Computed values

stannite Cu2MnSnSe4 (space group I-42m) / r2SCAN+rVV10 / density of states within about 0.4 eV of the Fermi level 0.105 states/eV per atom / spin polarisation near the Fermi level 35.31 % / largest spin moment on one atom 4.396 μB
tetragonal La2Cu2Ga(101) slab (space group P4/mbm, tetragonal), 5.2 Å film / HSE06 hybrid DFT (remark: doubtful: it includes the strain energy of another functional's geometry) / surface energy 0.9 J/m²